{"compound": "ScCuS2", "space_group": "P3m1", "method": "r2SCAN+D3(BJ)-ATM", "total (electronic + ionic) dielectric constant": 17.7}
{"compound": "K2PdF6", "space_group": "P-3m1, trigonal", "method": "r2SCAN", "total (electronic + ionic) dielectric constant": 6.1}